Calculated properties

| Crystal | Symmetry | System | Method | Remark | Result |
|---|---|---|---|---|---|
| rhombohedral BaTa₂O₃(PO₄)₂ | R3̄m | p-type conduction | r2SCAN + SOC | - | thermoelectric power at 600 K and a carrier density of 1e+18 cm⁻³ 793 uV/K; thermoelectric power at 600 K and a carrier density of 1e+19 cm⁻³ 594 uV/K; thermoelectric power at 600 K and a carrier density of 1e+20 cm⁻³ 396 uV/K; thermoelectric power at 600 K and a carrier density of 1e+21 cm⁻³ 196 uV/K |
| monoclinic PdSe₂O₅ | C2/c | p-type conduction | r2SCAN + SOC | The undoped crystal's own electrons and holes change the coefficient by 10 μV/K or more up to 10¹⁸ per cm³ at 900 K, and the second set's often at heavier doping and lower temperature too. Those values hang on the gap, and on giving electrons and holes the same relaxation time. r2SCAN usually makes a gap too narrow. HSE06 gives these bands a gap of 2.84 eV | thermoelectric power at 600 K and a carrier density of 1e+18 cm⁻³ 761 uV/K; thermoelectric power at 600 K and a carrier density of 1e+19 cm⁻³ 562 uV/K; thermoelectric power at 600 K and a carrier density of 1e+20 cm⁻³ 364 uV/K; thermoelectric power at 600 K and a carrier density of 1e+21 cm⁻³ 160 uV/K |
| trigonal GaSiTe₃ | P3̄1m | electron transport | HSE06 + SOC | - | thermoelectric power at 600 K and a carrier density of 1e+18 cm⁻³ -303 uV/K; thermoelectric power at 600 K and a carrier density of 1e+19 cm⁻³ -364 uV/K; thermoelectric power at 600 K and a carrier density of 1e+20 cm⁻³ -185 uV/K; thermoelectric power at 600 K and a carrier density of 1e+21 cm⁻³ -56 uV/K |
| orthorhombic Zn₂AlO₂N | Cmc2₁ | electron transport | HSE06 + SOC | - | thermoelectric power at 600 K and a carrier density of 1e+18 cm⁻³ -425 uV/K; thermoelectric power at 600 K and a carrier density of 1e+19 cm⁻³ -233 uV/K; thermoelectric power at 600 K and a carrier density of 1e+20 cm⁻³ -81 uV/K |
| paraelectric lithium niobate | - | p-type conduction | r2SCAN + SOC | - | thermoelectric power at 600 K and a carrier density of 1e+18 cm⁻³ 847 uV/K; thermoelectric power at 600 K and a carrier density of 1e+19 cm⁻³ 649 uV/K; thermoelectric power at 600 K and a carrier density of 1e+20 cm⁻³ 452 uV/K; thermoelectric power at 600 K and a carrier density of 1e+21 cm⁻³ 260 uV/K |
| rhombohedral Ba₃Ta₂O₈ | R3̄m | p-type conduction | r2SCAN + SOC | The holes are so heavy that they may hop rather than move in bands, which the calculation assumes | thermoelectric power at 600 K and a carrier density of 1e+18 cm⁻³ 840 uV/K; thermoelectric power at 600 K and a carrier density of 1e+19 cm⁻³ 641 uV/K; thermoelectric power at 600 K and a carrier density of 1e+20 cm⁻³ 443 uV/K; thermoelectric power at 600 K and a carrier density of 1e+21 cm⁻³ 243 uV/K |
| rhombohedral CsMgH₃ | R3̄m | p-type conduction | r2SCAN + SOC | - | thermoelectric power at 600 K and a carrier density of 1e+18 cm⁻³ 731 uV/K; thermoelectric power at 600 K and a carrier density of 1e+19 cm⁻³ 532 uV/K; thermoelectric power at 600 K and a carrier density of 1e+20 cm⁻³ 335 uV/K; thermoelectric power at 600 K and a carrier density of 1e+21 cm⁻³ 147 uV/K |
| orthorhombic BaCaMgSbP | Cmc2₁ | p-type conduction | r2SCAN + SOC | The undoped crystal's own electrons and holes change the coefficient by 10 μV/K or more up to 10¹⁸ per cm³ at 900 K, and the second set's often at heavier doping and lower temperature too. Those values hang on the gap, and on giving electrons and holes the same relaxation time. r2SCAN usually makes a gap too narrow. HSE06 gives these bands a gap of 1.19 eV | thermoelectric power at 600 K and a carrier density of 1e+18 cm⁻³ 593 uV/K; thermoelectric power at 600 K and a carrier density of 1e+19 cm⁻³ 395 uV/K; thermoelectric power at 600 K and a carrier density of 1e+20 cm⁻³ 205 uV/K; thermoelectric power at 600 K and a carrier density of 1e+21 cm⁻³ 73 uV/K |
| orthorhombic SbSe | Imm2 | electron transport | r2SCAN + SOC | The undoped crystal's own electrons and holes change the coefficient by 10 μV/K or more up to 10¹⁹ per cm³ at 300 K, up to 10²⁰ at 600 K and up to 10²⁰ at 900 K, and the second set's often at heavier doping and lower temperature too. Those values, of which some even have their sign reversed, hang on the overlap, and on giving electrons and holes the same relaxation time. r2SCAN can close a real gap. HSE06 gives these bands a gap of 0.02 eV | thermoelectric power at 600 K and a carrier density of 1e+18 cm⁻³ 1 uV/K; thermoelectric power at 600 K and a carrier density of 1e+19 cm⁻³ -18 uV/K; thermoelectric power at 600 K and a carrier density of 1e+20 cm⁻³ -134 uV/K; thermoelectric power at 600 K and a carrier density of 1e+21 cm⁻³ -61 uV/K |
| Tl2CS3 | C2/c | electrons | HSE06 + SOC | - | thermoelectric power at 600 K and a carrier density of 1e+18 cm⁻³ -654 uV/K; thermoelectric power at 600 K and a carrier density of 1e+19 cm⁻³ -456 uV/K; thermoelectric power at 600 K and a carrier density of 1e+20 cm⁻³ -263 uV/K; thermoelectric power at 600 K and a carrier density of 1e+21 cm⁻³ -98 uV/K |
| orthorhombic BaCaZr₂O₆ | Imm2 | p-type conduction | HSE06 + SOC | - | thermoelectric power at 600 K and a carrier density of 1e+18 cm⁻³ 797 uV/K; thermoelectric power at 600 K and a carrier density of 1e+19 cm⁻³ 599 uV/K; thermoelectric power at 600 K and a carrier density of 1e+20 cm⁻³ 401 uV/K; thermoelectric power at 600 K and a carrier density of 1e+21 cm⁻³ 209 uV/K |
| Ba4YSbO8 | Cmmm | holes | r2SCAN + SOC | The holes are so heavy that they may hop rather than move in bands, which the calculation assumes | thermoelectric power at 600 K and a carrier density of 1e+18 cm⁻³ 760 uV/K; thermoelectric power at 600 K and a carrier density of 1e+19 cm⁻³ 562 uV/K; thermoelectric power at 600 K and a carrier density of 1e+20 cm⁻³ 363 uV/K; thermoelectric power at 600 K and a carrier density of 1e+21 cm⁻³ 165 uV/K |